Calculated properties

With DFT-r2SCAN, we obtain for diffusion of the Si self-interstitial along the coincidence interface of tetragonal MoSi2(110) with Ti-terminated TiN(111) (matched at 4:9 surface cells, rotated by 0.1°, TiN strained by 0.9% and 0.6%) (remark: this method missed its lab check; an idealized interface; may depend on the cell's width) a migration barrier in the easiest direction minus the bulk's, plus the segregation energy of -0.96 eV.